DFT results

vdW-DF3-opt2 predicts that InRu4Nb3 in R-3m, No. 166 has a volume of 15.9 Å³/atom.
r²SCAN+D3(BJ) gives C28H12F4N4O2S2 in P-1, No. 2 (pressure: 4 GPa) (remark: doubtful: the cell isn't fully relaxed) a mean electron effective mass of 1.26 m_e.
r²SCANh gives WCa2SrN4 in Pmn21, No. 31 a calculated band gap of 3.67 eV.
HISS gives Lu9ZnGa2 in Cmmm (on the lattice of Y9ZnGa2) a calculated band gap of 0.00 eV.
HSE predicts that TlBiF6 in Fm-3m, No. 225 (under uniaxial strain of -2.4% in the [001] direction) has a calculated smallest direct gap of 4.361 eV, a hole mass (harmonic mean over directions) of 0.653 m_e, an energy relative to the unstrained cell of 8.142 meV/atom and a uniaxial stress, positive in tension of -4.886 GPa.
GGA-PBEsol predicts that Ga2MoTa2 in P4/mbm, No. 127 has a volume of 15.9 Å³/atom.
r²SCAN predicts that BeMg5SSe5 in R3, No. 146 has a shear modulus (Hill average) of 21.28 GPa, a Young's modulus (Hill average) of 56.59 GPa, an elastic constant C11 of 86.86 GPa, an elastic constant C12 of 44.62 GPa and an elastic constant C13 of 37.21 GPa.
GGA-PBEsol predicts that Al2Ni5U in I4/mmm, No. 139 (remark: without LO-TO splitting) has a highest zone-center phonon frequency of 386 cm-1.